Ta substituting for Zr in ZrGeO4 (C2/c) (1 in 4) was studied in SCAN, where its net spin moment of the cell equals 1 μB and its largest spin moment on one atom equals 0.730 μB. ordered Mg₀.₃₇₅Zn₀.₆₂₅O (Pm) was studied in LDA (remark: doubtful: it includes the strain energy of another functional's geometry), where its energy of formation equals -2.21 eV per atom. Within LDA, a neutral magnesium-on-yttrium antisite (MgY) (6-fold site) in Y₂MgO₄ (Imma) (28 atoms/cell) (remark: doubtful: the moment doesn't fit the electron count, so bands are partly filled on this k-mesh) is found to have a net spin moment of the cell of 0.790 μB and a largest spin moment on one atom of 0.096 μB. Within PBEsol, a zirconium dopant on a niobium site (Zr_Nb) (site 1 of 3) in V₂Nb₃C₂N₃ (P3m1) (1 of 12 replaced) is found to have a density of states within about 0.4 eV of the Fermi level of 0.539 states/eV per atom. Neutral interstitial magnesium (Mgᵢ) in MoMg₃O₆ (R3̄) (40 atoms/cell) was studied in DD-RSH-CAM (remark: doubtful), where its calculated widest gap near the Fermi level equals 3.092 eV. Within r2SCAN, the (100) Bi₂Se₂Te surface (Immm) (10.6 Å slab) is found to have a mean distance to the nearest neighbour of 2.845 Å, a distance between the film's outermost nuclei of 8.919 Å and a shortest distance between two atoms of 2.725 Å. Within PBEsol+DMFT, a neutral ruthenium vacancy (VRu) in RuMnLaC₂ (I4̄m2) (25 atoms/cell) is found to have a largest lasting moment of a d shell in the paramagnet of 1.245 μB and a largest instantaneous moment of a d shell of 2.291 μB. AgZn₃Cu₂Y₆ (I4mm) was studied in PET-OMAD-S (machine-learned potential), where its volume equals 21.5 Å³ per atom. Within r2SCAN+D3(BJ)+SOC, the (100) surface of Sc2Cu2In (P4/mbm) (10.7 Å film) is found to have a density of states within about 0.2 eV of the Fermi level of 0.864 states/eV per atom. the (0001) AgPt₂Te₃ surface (P3̄m1) (15.5 Å slab) was studied in MACE-MPA-0 (machine-learned potential), where its surface energy equals 0.16 J/m². the (100) Mo₂WNb surface (Immm) (9.5 Å slab) was studied in PBEsol, where its density of states within about 0.2 eV of the Fermi level equals 1.046 states/eV per atom. Neutral carbon at an interstitial site (Cᵢ) in Ti₅Te₈ (C2/m) (tellurium-rich, 26 atoms/cell) was studied in MACE-MPA-0 (machine-learned potential), where its defect formation energy equals 1.80 eV.